{"formula": "a single Pt adatom on Pd(111)", "xc": "RPBE", "remark": "the same calculation in r2SCAN+rVV10 missed its lab check on barriers; the slab's magnetism may be an artefact", "minimum activation energy for surface diffusion by hopping [eV]": 0.136}
{"formula": "gas-phase dissociation SnMe(CF3)⁻ → SnMe + CF3⁻", "xc": "ωB97M-V//ωB97X-D3(BJ)", "remark": "not checked against measurements", "energy change on dissociation at 0 K [eV]": 2.16}